Simulation summary

adsorbed molybdenum cluster of 3 atoms on clean monoclinic WO3(001)
functional: r2SCAN+rVV10
remark: this method missed its lab check; reactions weren't searched for, so a lower one may exist
energy of the surface-bond-breaking configuration relative to the lowest-energy intact configuration: -0.58 eV

a 2-atom Re cluster on bare monoclinic HfO2(-111)
functional: r2SCAN+rVV10
remark: this method missed its lab check; reactions weren't searched for, so a lower one may exist
energy of the surface-bond-breaking configuration relative to the lowest-energy intact configuration: -0.63 eV